formula & space group & method & result \\
\hline
La2 Pd1 Pt4 Si3 & P$\bar{4}$m2 & DFT (r2SCAN) & field gradient Vzz (La) 5.11 ×10²¹ V/m²; field gradient's asymmetry (La) 0.70; quadrupole coupling size (La) 25.4 MHz; highest NQR line (La) 5.17 MHz; field gradient Vzz (Pd) 2.51 ×10²¹ V/m²; field gradient's asymmetry (Pd) 0.00 \\
Ni5Al6 & Immm & DFT (r2SCAN) & mean Bader charge (Ni) -2.14 e; mean Bader charge (Al) 1.78 e \\
Bi1 Ga1 O5 Zr1 & C2/c & DFT (r2SCAN) & hole mass (at 14° from the normal to the bc plane) 0.71 m_e; hole mass (along b) 0.84 m_e; hole mass (at 14° from c) 3.5 m_e \\
Ga1 Ir4 Ta3 & Pmmm & DFT (r2SCAN) & plasma frequency 5.87 eV; rms Fermi velocity 5.86 ×10⁵ m/s; resistivity times mean free path 9.11 ×10⁻¹⁶ Ω m²; lowest plasma frequency 2.78 eV; highest plasma frequency 7.37 eV; resistivity times mean free path along best axis 5.70 ×10⁻¹⁶ Ω m² \\